First-principles data

We ran DFT-PBEsol on the La-Lu-Zr-Ga compound LaLuZrGa$_2$ (space group I$\bar{4}$m2) and found that its bulk modulus B is 72 GPa.

We ran r2SCAN+D3(BJ) on Hf2SnS4TeSe (space group Cm) and found that its d$_{min}$(Te–first shell) is 2.830 Å and its longest Te bond length in the first coordination shell is 2.955 Å.

We ran DFT (LDA) on the cesium beryllium phosphide CsBe$_4$P$_3$ (space group P4/mmm) (at 8 GPa) and found that its atomic volume is 14.4 Å³ per atom.

When the tantalum vanadium germanide TaVGe (space group I4/mmm) is calculated with DFT-r2SCAN, the calculated density is 11.10 g/cm³, the average distance from each atom to its closest neighbor is 2.587 Å, the a-axis length is 3.609 Å, the c lattice constant is 13.99 Å and the minimum distance from V to any other atom is 2.552 Å.

We ran HSE06+D3(BJ) on Mg$_3$Te$_2$S (space group Cm) and found that its E$_f$ is -1.09 eV/atom.

We ran MS0 on Sn2TeSe2S4 (space group C2) (remark: doubtful: it includes the strain energy of another functional's geometry) and found that its energy relative to the composition-weighted average of Sn$_2$TeS$_6$ and Sn$_2$TeSe$_6$ in their P$\bar{3}$1m forms is 3.714 meV/atom.

We ran DFT-PBEsol on TlCdInI2Br4 (space group C2) and found that its atomic volume is 35.7 Å³ per atom.

We ran BLYP on ordered In$_{0.5}$Al$_{0.5}$As$_{0.5}$Sb$_{0.5}$ (space group P3m1) and found that its calculated band gap is 0.00 eV.

When the zirconium vanadium arsenide ZrVAs (space group I4/mmm) is calculated with SevenNet-l3i5 (machine-learned potential), the E$_f$ is -0.84 eV/atom.

We ran rVV10 on ordered BBr$_{0.5}$I$_{2.5}$ (space group Pm) (remark: doubtful) and found that its directionally averaged hole effective mass (harmonic mean) is 1.405 m_e.

When B$_5$P$_2$As$_2$Sb (space group R3m) is calculated with DFT-PBEsol (remark: without LO-TO splitting), the highest-frequency Γ mode without LO–TO splitting is 766 cm⁻¹.

When the Ag-In-Sn-Bi compound Ag$_3$InSnBi (space group R3) is calculated with DFT-PBEsol (remark: doubtful), the N(E) within ~0.2 eV of E$_F$ is 0.307 states/eV per atom.